{"formula": "cubic CeBaNaSbO6", "sg": "F-43m", "case": "uniaxial [111] strain of -1.5%", "xc": "DFT-PBEsol", "energy relative to the unstrained cell [meV/atom]": 1.150, "uniaxial stress, positive in tension [GPa]": -1.871}